Simulation summary

Compound & Symmetry & System & Theory & Result & lab value \\
\hline
zinc-blende boron arsenide & - & - & r2SCAN+rVV10 & density 5.23 g/cm³; cohesive energy 4.80 eV/atom & density 5.22 g/cm³ \\
Sc8CN3 & R-3m & - & r²SCAN & density 3.50 g/cm³; energy above competing phases 25 meV/atom; cohesive energy 5.74 eV/atom; states at Fermi level 0.59 per eV per atom & - \\
HfBe$_{4}$N$_{4}$ & P2/c & - & r²SCAN & density 5.83 g/cm³; energy above competing phases 134 meV/atom; cohesive energy 5.78 eV/atom & - \\
Zr$_{12}$As$_{13}$ & P$\bar{3}$m1 & - & r²SCAN & density 6.56 g/cm³; energy above competing phases 37 meV/atom; cohesive energy 5.47 eV/atom; states at Fermi level 0.33 per eV per atom & - \\
SnRhF$_{7}$ & Imma & - & r²SCAN & density 4.36 g/cm³; energy above competing phases 37 meV/atom; cohesive energy 3.88 eV/atom & - \\
ZrCuKSeS$_{2}$ & Cmcm & - & r²SCAN & density 4.06 g/cm³; cohesive energy 4.57 eV/atom & - \\
Sn$_{2}$CuPtNa$_{2}$ & P2$_{1}$/m & - & r²SCAN & density 7.06 g/cm³; energy above competing phases 40 meV/atom; cohesive energy 3.36 eV/atom; states at Fermi level 0.29 per eV per atom & - \\
Li3In3GeTe4Se4 & P-4 & - & r2SCAN+rVV10 & density 4.71 g/cm³; energy above competing phases 36 meV/atom; cohesive energy 3.24 eV/atom & - \\
V$_{2}$MgRb$_{2}$Cs$_{4}$O$_{8}$Te & P$\bar{3}$m1 & - & r²SCAN & density 3.79 g/cm³; cohesive energy 4.54 eV/atom & - \\
ordered Cu$_{3}$Ta$_{0.2}$Nb$_{0.8}$S$_{4}$ & P$\bar{4}$2m & - & r²SCAN & density 4.33 g/cm³; energy above competing phases 0 meV/atom; cohesive energy 4.48 eV/atom & - \\
ordered Mg$_{0.25}$Hg$_{0.5}$Cd$_{0.25}$Te & I$\bar{4}$2m & - & r2SCAN+rVV10 & density 6.34 g/cm³; energy above competing phases 11 meV/atom; cohesive energy 2.29 eV/atom & - \\
SnPtHf & F$\bar{4}$3m & - & r²SCAN & density 12.84 g/cm³; energy above competing phases -227 meV/atom; cohesive energy 6.19 eV/atom & - \\
BaTiO$_{3}$ (barium titanate) & P6$_{3}$/mmc & - & r²SCAN & density 5.70 g/cm³; energy above competing phases 33 meV/atom; cohesive energy 6.42 eV/atom & BaTiO3 (tetragonal, P4mm): density 6.02 g/cm³ (calculated from crystal structure) \\
ordered Na$_{2}$Ba$_{0.5}$Sr$_{0.5}$O$_{2}$ & P$\bar{3}$m1 & - & r²SCAN & density 3.98 g/cm³; energy above competing phases 15 meV/atom; cohesive energy 3.90 eV/atom & - \\
Al$_{3}$AuCu$_{2}$O$_{6}$ & P$\bar{3}$m1 & - & r²SCAN & density 6.72 g/cm³; cohesive energy 5.47 eV/atom & - \\
Zn$_{2}$AuNi$_{12}$V & I4/mmm & - & r²SCAN & density 9.95 g/cm³; energy above competing phases 50 meV/atom; cohesive energy 4.27 eV/atom; states at Fermi level 0.73 per eV per atom & - \\
MnLi$_{3}$K$_{2}$O$_{4}$ & P4$_{2}$/nnm & - & r2SCAN+U & density 2.78 g/cm³; energy above competing phases 28 meV/atom & - \\
Au$_{5}$Co$_{15}$N$_{4}$ & P$\bar{3}$m1 & - & r²SCAN & density 11.63 g/cm³; energy above competing phases 73 meV/atom; cohesive energy 4.40 eV/atom; states at Fermi level 0.50 per eV per atom & - \\
RuTa$_{4}$ & I4/m & - & r²SCAN & density 16.10 g/cm³; energy above competing phases 8 meV/atom; cohesive energy 7.88 eV/atom; states at Fermi level 0.57 per eV per atom & - \\
Ta$_{4}$Hf$_{4}$GeSi$_{8}$As$_{3}$SeS$_{3}$ & P4mm & - & r²SCAN & density 8.94 g/cm³; cohesive energy 5.79 eV/atom; states at Fermi level 0.212 per eV per atom & - \\
Ni20As17Te8 & P-3m1 & - & r²SCAN & density 7.44 g/cm³; energy above competing phases 51 meV/atom; cohesive energy 3.78 eV/atom; states at Fermi level 0.52 per eV per atom & - \\
BiNi$_{2}$Sb & P$\bar{6}$m2 & - & r²SCAN & density 10.23 g/cm³; cohesive energy 3.64 eV/atom; states at Fermi level 0.52 per eV per atom & - \\
BaLa11 & P-3m1 & - & GGA-PBEsol & density 6.57 g/cm³; energy above competing phases 27 meV/atom; states at Fermi level 1.36 per eV per atom & - \\
In$_{32}$Te$_{15}$S$_{31}$Cl$_{2}$ & Cm & - & r²SCAN & density 4.27 g/cm³; energy above competing phases 43 meV/atom; cohesive energy 3.21 eV/atom & - \\
Ga$_{5}$AlB$_{6}$O$_{18}$ & P$\bar{3}$ & - & r²SCAN & density 4.77 g/cm³; energy above competing phases 1 meV/atom; cohesive energy 5.98 eV/atom & - \\
Sc$_{4}$Mg$_{3}$N$_{6}$ & R$\bar{3}$m & - & r²SCAN & density 3.68 g/cm³; energy above competing phases 199 meV/atom; cohesive energy 5.34 eV/atom & - \\
ordered InTe$_{0.5}$Se$_{0.5}$ & R3m & - & r²SCAN & density 5.31 g/cm³; energy above competing phases 20 meV/atom; cohesive energy 2.96 eV/atom & - \\
TlMgF$_{3}$ (thallium magnesium fluoride) & Pm$\bar{3}$m & - & r2SCAN+rVV10 & density 7.13 g/cm³; energy above competing phases -4 meV/atom; cohesive energy 4.46 eV/atom & - \\
CsRbAl2Te4 & C2/c & - & r2SCAN+rVV10 & density 4.25 g/cm³; energy above competing phases 4 meV/atom; cohesive energy 3.38 eV/atom & - \\
B$_{144}$O$_{23}$S & P3m1 & nonmagnetic calculation & r²SCAN & density 2.63 g/cm³; cohesive energy 6.41 eV/atom & - \\
Hf$_{3}$Cr$_{3}$In$_{2}$Tl$_{4}$Se$_{16}$ & P2 & - & r²SCAN & density 6.35 g/cm³; energy above competing phases 40 meV/atom; cohesive energy 3.91 eV/atom; states at Fermi level 0.28 per eV per atom & - \\
KH2S3 & P1 & - & r2SCAN+rVV10 & density 1.76 g/cm³; energy above competing phases 37 meV/atom; cohesive energy 2.94 eV/atom & - \\